First-principles data

At the HSE06 hybrid DFT level, LaGaSe2 (lanthanum gallium selenide) [Pmn21, No. 31] shows a transverse speed of sound in a polycrystal of 2.466 km/s and an elastic Debye temperature of 278.8 K. According to r2SCAN meta-GGA, AgCu3 [Pmmm] has a transverse speed of sound in a polycrystal of 1.977 km/s and an elastic Debye temperature of 282.5 K. According to HSE06 hybrid DFT, ordered Mo0.75W0.25N2 [P-6m2, No. 187] has a transverse speed of sound in a polycrystal of 5.285 km/s and an elastic Debye temperature of 830.0 K. At the SevenNet-l3i5 (machine-learned potential) level, Ba3Hf3Sb5P [Cm, No. 8] shows a transverse speed of sound in a polycrystal of 1.744 km/s and an elastic Debye temperature of 184.0 K. According to GGA-PBEsol, the Y-Co-Zn compound Y3CoZn2 [P4/mmm, No. 123] has a transverse speed of sound in a polycrystal of 2.370 km/s and an elastic Debye temperature of 287.8 K. At the GGA-PBEsol level, MgZnHgO3 (magnesium zinc mercury oxide) [P2/m, No. 10] shows a transverse speed of sound in a polycrystal of 1.878 km/s and an elastic Debye temperature of 277.5 K. At the GGA-PBEsol level, Fr2PI4Br [I4mm, No. 107] shows a transverse speed of sound in a polycrystal of 0.979 km/s and an elastic Debye temperature of 90.83 K. According to GGA-PBEsol, EuAgSF [P4/nmm, No. 129] has a transverse speed of sound in a polycrystal of 2.044 km/s and an elastic Debye temperature of 262.3 K. At the r2SCAN meta-GGA level, monoclinic nickel diphosphide [C2/c, No. 15] shows a transverse speed of sound in a polycrystal of 4.098 km/s and an elastic Debye temperature of 553.0 K. At the PET-MAD-S 1.6 (machine-learned potential) level, ordered ZrSi0.25Ge1.75 [Cm, No. 8] shows a transverse speed of sound in a polycrystal of 3.203 km/s and an elastic Debye temperature of 401.7 K. According to GGA-PBEsol, In2GaAl3Sb6 (indium gallium aluminum antimonide) [P-4m2, No. 115] has a transverse speed of sound in a polycrystal of 2.287 km/s and an elastic Debye temperature of 242.0 K. According to SevenNet-0 (machine-learned potential), Cu3Al3Se4S2 [Cm, No. 8] has a transverse speed of sound in a polycrystal of 2.205 km/s and an elastic Debye temperature of 266.7 K. According to GFN1-xTB (tight binding), SnGe5SiC [Pm, No. 6] has a transverse speed of sound in a polycrystal of 2.442 km/s and an elastic Debye temperature of 293.7 K. At the GGA-PBEsol level, Cu2HgIn2SeS4 [Cm] shows a transverse speed of sound in a polycrystal of 2.008 km/s and an elastic Debye temperature of 238.9 K. At the HSE03 level, the Rh-Pt-Al compound RhPtAl2 [P4/mmm, No. 123] shows a transverse speed of sound in a polycrystal of 3.036 km/s and an elastic Debye temperature of 421.4 K. At the GGA-PBEsol level, AgAlGeSeS3 [P1, No. 1] shows a transverse speed of sound in a polycrystal of 2.267 km/s and an elastic Debye temperature of 267.8 K. At the SevenNet-l3i5 (machine-learned potential) level, the Fe-Ru-Co-Ga compound FeRu2Co3Ga6 [C2/m, No. 12] shows a transverse speed of sound in a polycrystal of 2.239 km/s and an elastic Debye temperature of 320.3 K. According to MACE-MPA-0 (machine-learned potential), CdAu5Ag2 [Immm] has a transverse speed of sound in a polycrystal of 1.231 km/s and an elastic Debye temperature of 157.5 K. At the GGA-PBEsol level, Ca2CdO3 (calcium cadmium oxide) [Immm, No. 71] shows a transverse speed of sound in a polycrystal of 3.650 km/s and an elastic Debye temperature of 509.7 K. At the PET-OMAD-S (machine-learned potential) level, SrMg3Ge2 (strontium magnesium germanide) [Pn-3m, No. 224] shows a transverse speed of sound in a polycrystal of 2.372 km/s and an elastic Debye temperature of 266.9 K. According to r2SCAN meta-GGA, GaAlAsSb [P3m1] has a transverse speed of sound in a polycrystal of 2.854 km/s and an elastic Debye temperature of 319.0 K. According to PET-OMat-S (machine-learned potential), Sr4MgZnAl2In4 [P1, No. 1] has a transverse speed of sound in a polycrystal of 2.164 km/s and an elastic Debye temperature of 234.0 K. According to SevenNet-l3i5 (machine-learned potential), HfZr2N4 [Cm] has a transverse speed of sound in a polycrystal of 3.623 km/s and an elastic Debye temperature of 501.5 K. According to GGA-PBEsol, the Mg-La-Ga compound Mg2La3Ga [Cmmm, No. 65] has a transverse speed of sound in a polycrystal of 2.083 km/s and an elastic Debye temperature of 226.6 K. At the MACE-MPA-0+D3(BJ) (machine-learned potential) level, Hg6Se5S [C2] shows a transverse speed of sound in a polycrystal of 1.211 km/s and an elastic Debye temperature of 136.2 K. At the SevenNet-0 (machine-learned potential) level, BaSr3Cd2Sb4 (barium strontium cadmium antimonide) [Cm, No. 8] (remark: doubtful: it relaxed to a cell whose proportions differ from the given one's by over 8%) shows a transverse speed of sound in a polycrystal of 1.384 km/s and an elastic Debye temperature of 139.3 K. At the SevenNet-l3i5 (machine-learned potential) level, AlGa3GeO8 [Cm, No. 8] shows a transverse speed of sound in a polycrystal of 3.890 km/s and an elastic Debye temperature of 581.0 K. At the GGA-PBEsol level, Au2SiS3 [Cmc21, No. 36] shows a transverse speed of sound in a polycrystal of 1.187 km/s and an elastic Debye temperature of 137.8 K. At the GGA-PBEsol level, Cs2Ag2TiTe4 (cesium silver titanium telluride) [C222, No. 21] shows a transverse speed of sound in a polycrystal of 1.472 km/s and an elastic Debye temperature of 150.2 K. At the SevenNet-0 (machine-learned potential) level, MgZn4SeS2Te2 [Cm, No. 8] shows a transverse speed of sound in a polycrystal of 1.912 km/s and an elastic Debye temperature of 218.8 K. At the GGA-PBEsol level, Rb3AlGa2Bi3H3 [R3, No. 146] shows a transverse speed of sound in a polycrystal of 1.606 km/s and an elastic Debye temperature of 176.5 K. At the GGA-PBEsol level, the Co-Ni compound Co5Ni [P4/mmm, No. 123] shows a transverse speed of sound in a polycrystal of 3.581 km/s and an elastic Debye temperature of 544.6 K.